unmodified copper (100), ordered monolayer of the thiol C11H24OS (R-SH → RS* + ½ H2, R = 11-hydroxyundecyl), Γ = 5.26 molecules nm⁻², 2/cell; optB88-vdW on rev-vdW-DF2 geometries (remark: not checked against measurements; noisy by about 0.05 eV); Φ_bare: 4.85 eV